Simulation summary

At the LAK on r²SCAN geometries level, a Zn atom (bonded to 3 O; to 4 O without the defect; 2.52 Å from the defect) at an O vacancy (charge +2; the missing O was bonded to 1 Ga and 3 Zn; nearest metals Zn at 2.1 Å, Zn at 2.3 Å, Zn at 2.5 Å, Ga at 3.1 Å and Zn at 3.3 Å) in amorphous ternary oxide containing gallium and zinc in a mole ratio of 1 to 2 (remark: such values missed their lab check; a learned potential made the glass; includes a lasting rearrangement of the glass) shows a quadrupole coupling C_Q of ⁶⁷Zn of 49.9 MHz.
According to DFT-r2SCAN, a Zn atom (with a share of the trapped electrons; neighbours O at 1.89, 2.05 and 2.07 Å; nearest metal In at 2.46 Å; 3.06 Å from the defect) at an O vacancy holding one H (charge -1; as H on metal; the missing O was bonded to 3 Zn; nearest metals Zn at 1.7 Å, Zn at 1.7 Å, Zn at 2.8 Å, Zn at 3.1 Å and In at 3.1 Å) in amorphous ternary oxide containing indium and zinc in a mole ratio of 1 to 2 (remark: such values missed their lab check; a learned potential made the glass; it may ionize in a larger cell; metals trap two of the electrons, and in HSE06 such forms are almost never as stable as charge +1; includes a lasting rearrangement of the glass) has a quadrupole coupling C_Q of ⁶⁷Zn of -24.4 MHz and a field-gradient asymmetry η of 0.62.